Simulation summary

hydroxylated monoclinic HfO2(001), with 7.6 bridging OH per nm², then modified (OH replaced by F: 5.7 per nm²), recoil ejection of Hf from the surface, outward normal kick, Hf site with 4 Hf-O and 2 Hf-F bonds to the surface, 1.16 Å down from the uppermost atom, 1.06 nm² surface cell at 0 K by r2SCAN molecular dynamics (remark: not checked against measurements) => outward kinetic energy left to the HfF2O once it has escaped (estimated after a recoil of 35.86 eV) 18.62 eV